Computed values

Calculations on Fm-3m PbS(100) on P42/mnm GeO2(100) with r2SCAN+rVV10 with HSE06 band edges (remark: this method missed its lab check) yield a CBO (PbS − GeO2) of 0.59 eV.
With r2SCAN+rVV10 with HSE06 band edges, we obtain for monoclinic BiVO4 (010)/Rb2PtCl6 (100) (remark: this method missed its lab check) a CBO (BiVO4 − Rb2PtCl6) of -0.77 eV.